Q: What does r2SCAN+rVV10 give for wurtzite GaN doped with 33.3% Sc on the cation sites (zero stress, one Ga₃₂Sc₁₆N₄₈ special quasirandom structure (SQS)) (remark: this method missed its lab check)?
A: The ε∞,⊥ is 5.75 and the high-frequency relative permittivity ε∞ along c is 5.92.